binary-encounter-Bethe (BEB) theory on G0W0 levels//ωB97X-D3(BJ) predicts that gaseous SnMe3(OMe) (name: methoxotrimethyltin) (remark: not checked against measurements) has a Maxwellian EII rate coefficient at kT_e = 2 eV of 4.3e-16 m³/s, a Maxwellian EII rate coefficient at kT_e = 3 eV of 3.6e-15 m³/s, a Maxwellian EII rate coefficient at kT_e = 5 eV of 2.4e-14 m³/s and a Maxwellian EII rate coefficient at kT_e = 10 eV of 1.3e-13 m³/s.
RPBE//rev-vdW-DF2 gives the reaction Hf(CH3O)(MeCp)* → Hf(MeCp)* + CH3O* on Hf/N-terminated HfN(100) (remark: this method puts whole depositions too far uphill) a ΔE of reaction with adsorbates at infinite separation of 0.42 eV.
DFT-PBEsol predicts that the band of the O-H stretch of OH bonded to Ru and Si (one mode per cell) at the reacting site before the step O-Ru(C5H5)* + HCOOH → O-Ru(O2CH)* + CpH (earlier: RuCp2 binds at O-H and loses Cp as CpH) on α-cristobalite SiO2(101) with 4.9 single silanols per nm² (1.6 nm² cell) (remark: not checked against measurements; rough, from few k-points) has a total in-plane IR intensity per cell (both components added) of 73 km/mol.
PBEsol on r2SCAN geometries gives a copper-on-nickel substitution in Al$_{3}$Ni$_{2}$ (P$\bar{3}$m1, no. 164) (rich limits set by the pure elements or spontaneous vacancies, ignoring other compounds) (remark: not checked against measurements) a solution energy of Cu under Ni-rich conditions, relative to bulk Cu of 0.82 eV and a solution energy of Cu under Al-rich conditions, relative to bulk Cu of -0.73 eV.
DFT-HSE06 predicts that an yttrium-on-hafnium substitution neighboring hydrogen at an interstitial site in m-hafnium oxide (charge +1, spin 1/2, about C1 symmetry, nucleus: Hf with 7 O at 2.04 to 2.23 Å, 2.14 Å from the atom with the most spin) has a Voronoi atomic spin population ρ of -0.014 electrons, a local s-channel spin population (PAW-sphere projection) of -0.001 electrons, an integrated p spin density inside the atomic PAW sphere of -0.001 electrons and a N$_{d}$↑ − N$_{d}$↓ in the atom's PAW sphere of -0.015 electrons.
r2SCAN+rVV10 gives rock salt-type AlN:Zn,Sn (25% Zn, 25% Sn, relative to all cations) (stress-free, one quasi-random Al24Zn12Sn12N48 cell) (remark: not checked against measurements) a lattice constant a of 4.270 Å.
transition-state theory with Eckart tunneling on ωB97M-V//ωB97X-D3(BJ) gives Sn(N(CH$_{3}$)$_{2}$)4 + SiH$_{4}$ → Sn(N(CH$_{3}$)$_{2}$)3(SiH$_{3}$) + HN(CH$_{3}$)$_{2}$ (silylation, gas phase) (remark: not checked against measurements) a high-pressure-limit log₁₀(reaction efficiency per collision) at 100 °C of -19.4, a high-pressure-limit log₁₀(reaction efficiency per collision) at 200 °C of -15.9, a high-pressure-limit log₁₀(reaction efficiency per collision) at 300 °C of -13.6 and a high-pressure-limit log₁₀(reaction efficiency per collision) at 400 °C of -12.0.
DFT-r2SCAN predicts that cleavage through a sheet of S on Si sites in the (111) plane of CoSi2 (Fm-3m) (fluorite-type structure, 2.05 S per nm² or 1 per 4 primitive cells of the plane, neutral cell, cut between atomic planes 1.53 Å apart, with Si outermost on both sides) has a cleavage stress σ at an opening of 2.2 Å (unrelaxed) of 1.61 GPa.
HSE06 on r2SCAN geometries gives an In atom (bonded to 5 O; 3.65 Å from the defect) at interstitial H (charge +1; as a hydroxyl; nearest metals Ga at 2.5 Å, In at 2.7 Å, In at 2.9 Å, Zn at 3.1 Å and Ga at 3.1 Å) in amorphous In-Ga-Zn-O (In:Ga:Zn = 2:3:1) (remark: such values missed their lab check, which had only other elements; a learned potential made the glass) a ¹¹⁵In C_Q of -247 MHz.
DFT-HSE06 gives palladium diffusing interstitially in zinc oxide (ZnO) (path: the lowest for long-range travel within one plane, charge +1) (remark: a rival form or path lies close; not checked against measurements) a pressure derivative of the migration barrier, dE_m/dP of 0.4 Å³.
DFT-HSE06 predicts that titanium at an interstitial site in gallium arsenide (GaAs) (charge +2, spin 1, about C3v symmetry, nucleus: Ga with 4 As at 2.38 to 2.56 Å and 1 Ti at 2.66 Å, 2.66 Å from the atom with the most spin, mean of 3 alike) (remark: the isotropic part lacks core polarization) has a ⁶⁹Ga principal hyperfine coupling constant (smallest in magnitude) of -31.8 MHz, a ⁶⁹Ga principal hyperfine coupling constant (second largest in magnitude) of -41.5 MHz and a largest-magnitude principal value of the ⁶⁹Ga hyperfine tensor of -41.9 MHz.
DFT-HSE06 gives Hf on Y's site next to Hf on Y's site in cubic Y2O3 (Ia-3) (charge -1, spin 1/2, on the Y site with 6 O at a mean 2.28 Å and the Y site with 6 O at a mean 2.28 Å, about C1 symmetry, nucleus: Hf with 5 O at 2.07 to 2.26 Å, part of the defect, 3.88 Å from the atom with the most spin) (remark: hardly checked against measurements for such a metal; the isotropic part lacks core polarization) a ¹⁷⁷Hf principal hyperfine coupling constant (smallest in magnitude) of -0.17 MHz, a ¹⁷⁷Hf principal hyperfine coupling constant (middle by magnitude) of -1.05 MHz and a ¹⁷⁷Hf A-tensor eigenvalue of largest magnitude of -1.22 MHz.
r2SCAN+rVV10 gives the short-circuited WN/wz-Al$_{0.86}$B$_{0.14}$N/WN heterostructure (W-terminated electrodes, all layers (0001)-oriented) (8 cation planes thick, ordered alloy with zigzag chains of the rarer cation, NiAs-type WN strained to fit the film, single domain, planes counted from the interface that the polarization points away from) (remark: not checked against measurements; the electrode is strained by up to 5.5%; an interface reacted) a plane-resolved DOS at E = E$_{F}$ in cation plane no. 7 of 0.0048 per eV per cation and a plane-resolved DOS at E = E$_{F}$ in cation plane no. 8 of 0.022 per eV per cation.
r2SCAN on r2SCAN+rVV10 geometries gives a surface Pd atom (bonded to 9 Pd, and to 2 C of the adsorbate; 0.2 Å above the adsorbate-free surface's top heavy atom) beside intact adsorbed hexafluoroacetylacetone (enol) on adsorbate-free Pd(111) (coverage 0.95 per nm²) a ground-state partial charge on Pd from Bader analysis of 0.06 e and an atoms-in-molecules (AIM) charge on Pd with the core vacancy present and its charge counted of 0.23 e.
r2SCAN+rVV10 with HSE06 band edges gives O on Se's site in rock-salt PbSe (Fm-3m) (remark: this method missed its lab check) an only stable charge state of 0.00 e.
DFT-HSE06 gives a boron-on-tellurium substitution in CdMg$_{3}$Te$_{4}$ (P$\bar{4}$3m, no. 215) (an ordered alloy) (remark: spin-orbit coupling matters here, and is left out; the host's gap may be too narrow) a transition level ε(+3/+2) measured from the VBM of 0.59 eV, a transition level ε(+3/+2) measured down from the CBM of 2.16 eV, a transition level ε(+2/0) measured from the VBM of 0.82 eV, a transition level ε(+2/0) measured down from the CBM of 1.93 eV, a transition level ε(0/-1) measured from the VBM of 1.33 eV and a transition level ε(0/-1) measured down from the CBM of 1.42 eV.
binary-encounter-Bethe (BEB) theory on G0W0 levels//ωB97X-D3(BJ) gives gaseous SiH3Et (name: ethylsilane) (remark: not checked against measurements) a Maxwellian EII rate coefficient at kT_e = 2 eV of 1.7e-16 m³/s, a Maxwellian EII rate coefficient at kT_e = 3 eV of 1.7e-15 m³/s, a Maxwellian EII rate coefficient at kT_e = 5 eV of 1.3e-14 m³/s and a Maxwellian EII rate coefficient at kT_e = 10 eV of 7.4e-14 m³/s.
HSE06 on r2SCAN+rVV10 geometries predicts that 2H-MoS$_{2}$:I (P63/mmc, [I] = 7.7×10²⁰ cm⁻³, 2.08% of S sites) (bulk layered crystal, periodic array of neutral dopants, at the undoped r2SCAN+rVV10 lattice, no spin-orbit coupling) (remark: not checked against measurements; unreliable, as the coarse k-mesh may polarize the carriers falsely; its carriers are neither clearly free nor bound) has a supercell magnetic moment per dopant atom of 1 μ_B, a local magnetic moment of I of 0.05 μ_B and a local magnetic moment on the neighbors of I of 0.83 μ_B.
RPBE predicts that nickel disilicide (NiSi$_{2}$) (Fm$\bar{3}$m, no. 225) (fluorite-type structure, in shear on (001) along [110], other stresses relaxed) (remark: not checked against measurements; in r2SCAN an instability sets in before the peak; the crystal gives way abruptly) has an engineering shear strain γ$_{m}$ corresponding to the stress maximum of 35.9 %.
r2SCAN+rVV10 on rescaled r2SCAN geometries predicts that Ar trapped at a vacancy of Si in TiSi2 (Fddd) (Ar next to 5 Ti and 9 Si, including the vacancy's formation, Ar taken from Ar gas, removed Si referred to the pure element) (remark: not checked against measurements) has a solution energy E$_{sol}$ excluding zero-point energy of 6.21 eV and a heat of solution with the ZPE correction calculated in r2SCAN of 6.24 eV.
RPBE on rescaled r2SCAN geometries predicts that cleavage fracture on (001) planes in palladium monosilicide (PdSi) (Pnma, no. 62) (MnP-type structure, axes b < a < c, cut between atomic planes 0.89 Å apart, with Si outermost on both sides) (remark: not checked against measurements) has a work of cleavage into two relaxed (1×1) surfaces of 2.72 J/m², an unrelaxed work of separation (both surfaces combined) of 2.88 J/m² and a maximum traction under rigid separation (estimated at the r2SCAN peak-traction opening) of 20.7 GPa.
optB88-vdW on rev-vdW-DF2 geometries gives an ordered monolayer of the sulfonic acid C8H18O3S (R-SO3H → RSO3* + ½ H2, R = octyl) on bare Rh(111) substrate (4.6 molecules per nm², 2 per cell) (remark: not checked against measurements; noisy by about 0.05 eV) a work function of the bare surface of 5.46 eV.
DFT-r2SCAN gives ruthenium dioxide (RuO$_{2}$) (P4$_{2}$/mnm, no. 136) (rutile-type structure, in tension along [001], other stresses relaxed) a stored elastic energy at 1% elongation of 1.4 meV atom⁻¹, a stored elastic energy at 2.5% elongation of 8.9 meV atom⁻¹, a stored elastic energy at 5% elongation of 35.1 meV atom⁻¹, a stored elastic energy at 7.5% elongation of 77.1 meV atom⁻¹, a stored elastic energy at 10% elongation of 132.9 meV atom⁻¹ and a stored elastic energy at 12.5% elongation of 200.1 meV atom⁻¹.
RPBE ΔSCF on r2SCAN+rVV10 geometries predicts that a Ti atom (bonded to 4 Br, and to N of the surface) of intact adsorbed TiBr4 on clean TiN(100) (coverage 0.86 per nm²) (remark: its lab check passed, but had no case like this; its calibration, in a metal, may not carry over; less sure for a transition metal in a compound) has a Ti 2p3/2 binding energy (referenced to the Fermi level, calibrated to one measured line) of 454.71 eV.